Computed values

Crystal & Case & Functional & Remark & ¹⁷O quadrupole coupling C_Q (eQV_zz/h) [MHz] \\
\hline
amorphous InGaZnO4 (cooled at 3 K/ps) & O atom (bonded to 1 In and 2 Ga at 1.81 to 2.15 Å), defect-free, quenched sample 5 & HSE06 on r²SCAN geometries & such values missed their lab check; a learned potential made the glass & 5.39 \\